Computed values

| crystal | symmetry | case | functional | result | experimental value |
|---|---|---|---|---|---|
| WMoN2 | P3m1 | +1% biaxial strain in the (10-10) plane | PET-MAD-S 1.6 (machine-learned potential) | V/N 11.9 Å³ per atom | - |
| Pb2NbZrO6 | Fm-3m | +1% uniaxial strain along [110] | PET-OMAD-S (machine-learned potential) | V/N 13.7 Å³ per atom | - |
| TlAuP2 | R3m | - | r²SCAN | V/N 24.0 Å³ per atom | - |
| ZrWSn2Se4S4 | C2/m | +1.5% biaxial strain in the (100) plane, other dimensions held | revPBE | strain energy 2.667 meV atom⁻¹; mean in-plane normal stress in the tension-positive convention 1.040 GPa | - |
| CdZnSe2 | P3m1 | - | LDA | V/N 24.2 Å³ per atom | - |
| LiCaGa | P-6m2 | -2.4% biaxial strain in the (0001) plane, other dimensions held | r2SCAN+D4 | near-Fermi-level density of states (DOS, window half-width ≈ 0.2 eV) 0.812 states/eV per atom | - |
| SnPb5Si2 | P3m1 | - | LDA+SOC | theoretical E_gap 0.00 eV | - |
| CaSn2ZnO4 | P4mm | - | rev-vdW-DF2 | cell parameter a 3.965 angstrom; lattice constant c 7.757 angstrom; ρ_calc 5.540 g/cm3; average nearest-neighbor distance ⟨d_NN⟩ 2.156 angstrom | - |
| Ta2Se5 | Cmmm | - | r2SCAN+rVV10 | near-Fermi-level density of states (DOS, window half-width ≈ 0.2 eV) 0.569 states/eV per atom | - |
| PAsO4 | Pnma | -0.8% biaxial strain in the (001) plane | HSE06@PBE | theoretical direct band gap 6.389 eV | - |
| BaSr2Ru3O9 | Cmmm | - | TPSS | near-Fermi-level density of states (DOS, window half-width ≈ 0.4 eV) 0.421 states/eV per atom; DOS spin polarization near E_F -19.36 %; maximum site-projected spin moment 1.386 μ_B | - |
| BaPdO2 | P4/mmm | - | PBE | avg. Fermi velocity v_F 2.747 10⁵ m/s; isotropic shear modulus μ (Hill approximation) 51.09 GPa; Hill-averaged Young's modulus 130.2 GPa; single-crystal elastic constant C11 205.2 GPa; single-crystal elastic constant C12 94.35 GPa; single-crystal elastic constant C13 44.49 GPa | - |
| In2GaPSb2 | P3m1 | - | PET-OMat-S (machine-learned potential) | V/N 30.9 Å³ per atom | - |
| KLi6BiO6 | R-3m | +1.5% uniaxial strain along [1-100] | PBE | theoretical E_gap 1.51 eV | - |
| westerveldite (FeAs) | - | +2.4% biaxial strain in the (010) plane, other dimensions held | PBE | maximum site-projected spin moment 1.376 μ_B; mean in-plane normal stress in the tension-positive convention 7.094 GPa | unstrained FeAs (MnP type, Pnma): ordered moment 0.5 μB (for Fe, double-helical spin order) |
| Cu6GaPb | Pmm2 | - | r2SCAN+D3(BJ) | near-Fermi-level density of states (DOS, window half-width ≈ 0.2 eV) 0.281 states/eV per atom | - |